{"compound": "Mo-substituted 2H-WS₂ (P63/mmc, 4.17% of W replaced, N_Mo = 7.7×10²⁰ cm⁻³)", "system": "layered bulk, neutral dopants in a periodic supercell, undoped r2SCAN+rVV10 lattice parameters, without SOC", "method": "HSE06 on r2SCAN+rVV10 geometries", "remark": "not checked against measurements", "energy of the conduction-band valley at fractional position 0.25 along the K→H line relative to the conduction-band minimum, undoped host [eV]": 0.122, "Δ(E_valley − E_CBM) on doping for the conduction valley at fraction 0.25 from K toward H [eV]": 0.011}
{"compound": "2H-WSe₂ (P63/mmc) containing 2.0×10²¹ cm⁻³ substitutional O_Se defects (6.25% of Se sites)", "system": "layered bulk, neutral dopants in a periodic supercell, undoped r2SCAN+rVV10 lattice parameters, without SOC", "method": "r2SCAN on r2SCAN+rVV10 geometries", "remark": "not checked against measurements; other states lie between the host-like edges", "theoretical lowest unoccupied minus highest occupied band energy in the doped supercell over the k-point set [eV]": 0.858}
{"compound": "hexagonal lanthanum(III) oxide", "space_group": "No. 164", "system": "O interstitial neighboring Al incorporated on the La sublattice, charge +1, spin 1/2, about C1 symmetry, nucleus: O with 4 La at 2.36 to 2.41 Å and 1 O at 2.71 Å, 2.71 Å from the atom with the most spin", "method": "HSE06", "¹⁷O A_iso [MHz]": -6.56, "axial component of the ¹⁷O hyperfine tensor, (A∥ − A_iso)/2 [MHz]": -6.02, "¹⁷O NQCC [MHz]": -0.35, "η": 0.73, "Voronoi atomic spin population ρ [electrons]": 0.033, "local s-channel spin population (PAW-sphere projection) [electrons]": 0.001}
{"compound": "cation-codoped polar orthorhombic HfO₂ containing La (6.25% of cation sites) and V (6.25% of cation sites)", "system": "stress-free, Hf₂₈La₂V₂O₆₄ SQS supercell, one configuration", "method": "r2SCAN+rVV10", "Bader charge of La (average) [e]": 2.15, "Bader charge of Hf (average) [e]": 2.73, "Bader charge of V (average) [e]": 2.35, "Bader charge of O (average) [e]": -1.33}
{"compound": "low-density a-InGaZnO₄ model with ρ = 4.75 g·cm⁻³", "system": "Zn atom (bonded to 4 O; 3.16 Å from the defect) at an O vacancy with one H 4.1 Å away (charge +1; as H on metal; the missing O was bonded to 2 Ga and 1 Zn; the metals nearest to the vacant site are Zn at 2.0 Å, Ga at 2.5 Å, Ga at 3.3 Å, In at 3.6 Å and In at 3.7 Å)", "method": "LAK on r2SCAN geometries", "remark": "such values missed their lab check; a learned potential made the glass; includes a lasting rearrangement of the glass; the sign means little, as η is near 1", "electric quadrupole interaction constant C_Q(⁶⁷Zn) [MHz]": -15.7}
{"compound": "cyclo[C(CH₂CH₃)(SiI₂)CHCHCHCH]* → cyclo[C(CH₂CH₃)(SiI)CHCHCHCH]* + I* on the Ni/Si-terminated NiSi(010) surface (axes b < a < c)", "method": "harmonic transition-state theory on optB88-vdW//rev-vdW-DF2", "remark": "the same calculation in rev-vdW-DF2 missed its lab check on barriers", "lg(k_fwd/s⁻¹) at 200 °C": 9.9, "lg(k_fwd/s⁻¹) at 300 °C": 10.4, "lg(k_fwd/s⁻¹) at 400 °C": 10.7, "log10 of the reverse rate constant in s⁻¹ at 300 °C, per site at unit coverages": 7.2}
{"compound": "amorphous phase of In-Ga-Zn-O with 1:4:1 cation stoichiometry", "system": "Ga atom (bonded to 4 O; 2.70 Å from the defect) at an O vacancy holding one H (charge -1; as H on metal; the missing O was bonded to 2 Ga and 1 Zn; nearest metals Ga at 1.3 Å, Ga at 1.7 Å, Zn at 2.1 Å, Ga at 3.0 Å and Ga at 3.5 Å)", "method": "LAK on r2SCAN geometries", "remark": "such values missed their lab check; a learned potential made the glass; metals trap two of the electrons, and in HSE06 such forms are almost never as stable as charge +1; the sign means little, as η is near 1", "⁷¹Ga quadrupolar coupling constant C_Q [MHz]": 16.2}
{"compound": "β-Si3N4(10-10) with 4.5 NH2 and 4.5 NH per nm², after adsorbing 6.0 HF per nm²", "system": "removal of one surface atom as SiF4(g), 1.32 nm² cell", "method": "r2SCAN+rVV10", "remark": "not checked against measurements; an upper bound", "lowest removal energy found among the sites, with any ligands supplied by the surface [eV]": 3.17}
{"compound": "splitting of Ir(CH₂CHCH₂)₃* into Ir(CH₂CHCH₂)₂* and CH₂CHCH₂* on the (111) face of iridium with preadsorbed oxygen at 7.4 × 10¹⁴ cm⁻²", "system": "A = 1.61 nm²", "method": "RPBE//rev-vdW-DF2", "remark": "any barrier to entering the layer is left out", "transition-state level on the energy profile, with the gas-phase reactant as zero [eV]": 0.90}
{"compound": "amorphous phase of In-Ga-Zn-O with 5:1:6 cation stoichiometry", "system": "Zn atom (bonded to 4 O; 3.29 Å from the defect) at an O vacancy holding one H (charge +1; as H on metal; the missing O was bonded to 3 In and 1 Zn; nearest metals Zn at 2.0 Å, In at 2.3 Å, In at 2.4 Å, In at 2.8 Å and In at 2.8 Å)", "method": "r2SCAN", "remark": "not checked against measurements; a learned potential made the glass; without the cell's charged background, about 0.2 eV higher per unit of positive charge; with the core hole its sign may differ", "initial-state ΔBE(Zn 1s) vs. the Zn mean in the defect-free film [eV]": 0.02, "change in the atom's initial-state Zn 1s binding energy on introducing the defect [eV]": -0.05}
{"compound": "amorphous Ga-Zn-O with Ga:Zn = 1:5", "system": "O atom (bonded to 4 Zn; 2.67 Å from the defect) at an O vacancy (charge +2; the missing O was bonded to 4 Zn; nearest metals Zn at 2.1 Å, Zn at 2.4 Å, Zn at 2.5 Å, Zn at 2.5 Å and Zn at 3.0 Å)", "method": "r2SCAN", "remark": "such values missed their lab check; a learned potential made the glass", "nuclear quadrupole coupling constant C_Q of ¹⁷O [MHz]": -2.67, "quadrupole asymmetry parameter η": 0.84}
{"compound": "surface reaction CH₃CH₂CH₂C_ads → CH₃CH₂CHC_ads + H_ads on RuAl(110), Al/Ru termination", "method": "RPBE//rev-vdW-DF2", "remark": "not checked against measurements", "ΔE_rxn (species adsorbed separately) [eV]": 0.09}
{"compound": "decomposition of SiH₃CH₃* into SiH₂CH₃* and H* over Si/Ti-terminated TiSi₂(131) in the C54 phase (lattice constants ordered a < b < c)", "method": "RPBE//rev-vdW-DF2", "remark": "not checked against measurements", "ΔE_rxn (species adsorbed separately) [eV]": -0.58}
{"compound": "MoB", "space_group": "I41/amd", "method": "r2SCAN with spin–orbit coupling + Boltzmann transport", "remark": "the same calculation in r2SCAN missed its lab check", "ρ_ph along the a axis at 295 K [μΩ cm]": 12.4, "ρ_c(295 K), phonon-limited [μΩ cm]": 16.7, "ρ_ph,avg at 295 K (average over directions) [μΩ cm]": 13.6}
{"compound": "amorphous SiO2 of low density", "system": "reaction Si-O + H2 → Si-H + H-O of one molecule with one Si-O bond, at one 1.63 Å bond picked for a low transition state, with the attacked Si bonded to 4 O, and the leaving O to 2 Si at an angle of 125° to the bond", "method": "rev-vdW-DF2 on r2SCAN+rVV10 geometries", "remark": "not checked against measurements; the glass is a bond-switching model", "energy of the pre-reaction complex relative to the gas-phase molecule and the bare glass [eV]": -0.12}
{"compound": "cassiterite (stannic oxide)", "system": "Co incorporated on the Sn sublattice, spin magnetic moments of 1 and 2 μB in charge states 0 and -1, respectively, metastable in charge state -1", "method": "r2SCAN", "remark": "a lower electronic state was found; such barriers missed their lab check, and real ones can be far lower", "electron capture barrier E_b (classical, CCD, initial charge state q = 0) [eV]": 0.07, "Marcus barrier for electron capture in charge state 0 [eV]": 0.06, "hole capture barrier E_b (classical, CCD, initial charge state q = -1) [eV]": 0.15, "Marcus hole-capture barrier, q = -1 [eV]": 0.12}
{"compound": "monoclinic hafnium dioxide", "system": "Lu incorporated on the Hf sublattice neighboring F incorporated on the O sublattice, charge 0, on the O site with 3 Hf at 2.04 to 2.14 Å, atom: F with 2 Hf at 2.11 to 2.25 Å, 1 Lu at 2.22 Å and 3 O at 2.50 to 2.74 Å, part of the defect", "method": "r2SCAN ΔSCF", "remark": "such values missed their lab check, which had only other elements", "F 1s core-level binding energy shift relative to substitutional F on the O site in charge state +1 [eV]": -0.34, "initial-state contribution to the F 1s core-level shift relative to substitutional F on the O site in charge state +1 [eV]": -0.39, "final-state contribution to the F 1s core-level shift relative to F on the O site in charge state +1 [eV]": 0.05}
{"compound": "amorphous phase of In-Ga-Zn-O with 2:3:1 cation stoichiometry", "system": "O atom (bonded to 2 In and 1 Ga at 1.86 to 2.20 Å), melt-quench model no. 4, without defects", "method": "HSE06 on r2SCAN geometries", "remark": "such values missed their lab check; a learned potential made the glass", "nuclear quadrupole coupling constant C_Q of ¹⁷O [MHz]": 5.34}
{"compound": "clean Al(111)", "system": "ordered monolayer of the phosphonic acid C8H19O3P (R-PO(OH)2 → RPO3H* + ½ H2, R = octyl), 1-molecule cell, 4.84 molecules/nm²", "method": "rev-vdW-DF2", "remark": "this kind of calculation missed its lab check; such tilts were far too large", "off-normal tilt of the molecular chains [degrees]": 36}
{"compound": "monoclinic ZrO2", "space_group": "P21/c", "system": "Se on O's site, on the O site with 3 Zr neighbours at a mean 2.09 Å, net spin 0 μB at charge +8 and 1 μB at charge +7", "method": "DD-r2SCAN", "remark": "it has rearranged away from the named sites; one charge is never the lowest (negative U); an unsure charge correction; such values missed their lab check", "emission linewidth at 0 K for electron capture by the +8 charge state [eV]": 0.55}
{"compound": "H atom adsorbed on the mixed Co/Si-terminated CoSi(100) surface with 15.4 H/nm² preadsorbed", "system": "A = 1.56 nm²", "method": "r2SCAN+rVV10//rev-vdW-DF2", "remark": "the same calculation in rev-vdW-DF2 missed its lab check on clean surfaces; the slab's lower magnetic state isn't used; the clean surface's cell may differ in width", "adsorption energy relative to that on the clean surface (positive = destabilized) [eV]": 0.11}
{"compound": "reaction Mo((CH3)3CN)2(N(CH3)2)2(g) + 8/3 SiH3Cl(g) → MoSi2(s) + 2/3 SiCl4(g) + 2 CH3C(CH2)CH3(g) + 2 CH3NCH2(g) + 6 H2(g) + N2(g)", "method": "ωB97M(2) with measured sublimation enthalpies and rev-vdW-DF2's formation energy of the solid", "remark": "the same calculation in ωB97M-V missed its lab check", "heat of reaction at 298 K (ΔH) [eV]": 0.70}
{"compound": "aluminum nitride", "system": "N vacancy defect neighboring Hf incorporated on the Al sublattice, N↑ − N↓ equivalent to 1 μB at q = +3 and 0 μB at q = +2", "method": "DD-r2SCAN", "remark": "the pair isn't bound at some charges; such values missed their lab check", "vertical luminescence energy for conduction-band electron capture, initial defect charge +3 [eV]": 4.52, "vertical photoionisation energy for hole release from charge state +3 [eV]": 2.13}
{"compound": "non-crystalline HfO₂ layer over a non-crystalline SiO₂ underlayer", "system": "added F atom (bonded to 2 Hf at 2.12 to 2.18 Å with an angle of 109°; 1.0 Å into the amorphous HfO2 from the interface) at an O vacancy with added 2 F (charge 0; 0.5 Å into the amorphous HfO2 from the interface) in a stack", "method": "HSE06", "remark": "one small model of the interface; includes a wider rearrangement of the stack", "fluorine partial atomic charge (IAO scheme, ground state) [e]": -0.51}
{"compound": "reaction Ir(CH₂CHCH₂)* → Ir* + CH₂CHCH₂* on Si-terminated IrSi(011) (axes b < a < c) precovered with 15.3 Si per nm²", "system": "A = 1.57 nm²", "method": "optB88-vdW//rev-vdW-DF2", "remark": "the same calculation in rev-vdW-DF2 missed its lab check on clean surfaces' barriers; the surface itself rearranges; the layer is metastable; the clean surface was searched harder than the layer; no saddle was found on the path", "shift in the gas-referenced energy maximum of the proposed path relative to the clean surface [eV]": -2.83}
{"compound": "amorphous phase of In-Ga-Zn-O with 3:1:1 cation stoichiometry", "system": "Zn atom (bonded to 4 O; 2.69 Å from the defect) at an O vacancy holding one H (charge +1; as H on metal; the missing O was bonded to 2 In, 1 Ga and 1 Zn; nearest metals Ga at 1.8 Å, Zn at 2.3 Å, In at 2.6 Å, In at 2.9 Å and In at 3.1 Å)", "method": "LAK on r2SCAN geometries", "remark": "such values missed their lab check; a learned potential made the glass; the sign means little, as η is near 1", "electric quadrupole interaction constant C_Q(⁶⁷Zn) [MHz]": 18.8}
{"compound": "the reaction Ti(N(CH3)2)2Cl2* → Ti(N(CH3)2)Cl2* + N(CH3)2* on Al-terminated γ-TiAl(110) precovered with 6.6 H per nm²", "system": "1.37 nm² cell", "method": "rev-vdW-DF2", "remark": "this method missed its lab check on clean surfaces' barriers; the layer rearranges into a lower form than its reference; counts from the reactant's rearranged layer", "energy barrier for the surface reaction from the adsorbed initial state [eV]": 0.82}
{"compound": "reaction HCOOH* → HCO* + OH* on Ru(0001) precovered with 3.1 Me-amd per nm²", "system": "1.59 nm² cell, Me-amd: N,N'-dimethylacetamidinate", "method": "harmonic transition-state theory on RPBE//rev-vdW-DF2", "remark": "an adsorbed state may be short-lived", "log10 of the reverse rate constant in s⁻¹ at 300 °C, per site at unit coverages": 4.7}
{"compound": "monoclinic gallia", "system": "Fe incorporated on the Ga sublattice neighboring Al incorporated on the Ga sublattice, charge 0, spin 5/2, on the Ga site with 6 O at a mean 2.00 Å and the Ga site with 6 O at a mean 2.00 Å, about C1 symmetry, nucleus: Ga with 4 O at 1.83 to 1.86 Å, 3.3 Å from the atom with the most spin", "method": "DD-PBE0 on HSE06 geometries", "nuclear quadrupole coupling constant (NQCC) of gallium-69 [MHz]": 14.7, "Voronoi atomic spin population ρ [electrons]": 0.005}
{"compound": "clean Nb(110)", "system": "ordered monolayer of the phosphonic acid C6H7O3P (R-PO(OH)2 → RPO3H* + ½ H2, R = phenyl)", "method": "r2SCAN+rVV10 on rev-vdW-DF2 geometries", "remark": "this kind of calculation missed its lab check; at one density or more, a packing that reacted further is lower, so the layer may not last; at one density or more, a ring has leant over, and binds through its carbons; at one density or more, a proton has passed between the heads, so the equation gives their average form", "surface coverage that minimizes the energy per molecule (out of 3.72, 4.34 and 5.21) [molecules/nm²]": 3.72}
{"compound": "4H-silicon carbide", "system": "Ni incorporated on the Si sublattice, hexagonal Si position in the 4H lattice, charge q = -2, 2 unpaired e⁻, free-carrier scattering omitted, defects at 1E20/cm3", "method": "HSE06 (partly with r2SCAN force constants) + T-matrix and Boltzmann transport", "remark": "the same calculation in r2SCAN missed its lab check on dopants that give free carriers; the defect's scattering is probably a little low; leaves out scattering by the defect's spin or reorientation; from a small supercell, whose images affect the defect strongly", "mean phonon scattering rate at 2 THz due solely to defect-induced IFC changes [ns⁻¹]": 0.60, "mean phonon scattering rate at 3 THz due solely to defect-induced IFC changes [ns⁻¹]": 3.6, "mean phonon scattering rate at 4 THz due solely to defect-induced IFC changes [ns⁻¹]": 16, "mean phonon scattering rate at 6 THz due solely to defect-induced IFC changes [ns⁻¹]": 190, "mean phonon scattering rate at 8 THz due solely to defect-induced IFC changes [ns⁻¹]": 150, "mean phonon scattering rate at 12 THz due solely to defect-induced IFC changes [ns⁻¹]": 86}
{"compound": "a free-standing (100) film of 6 cation layers cut from polar orthorhombic (Pca21) ZrO2", "system": "polar axis c, 1×2 cell, bare, doped with 1 Sn for Zr per 51 Å² cell, dopants in the second cation layer", "method": "r2SCAN+rVV10", "remark": "not checked against measurements", "ECN_av(Sn)": 5.7, "mean tin bond length ⟨d⟩ [Å]": 2.063, "mean Sn Bader charge [e]": 2.56, "change in bond vectors far from the dopant atoms (mean) [Å]": 0.01}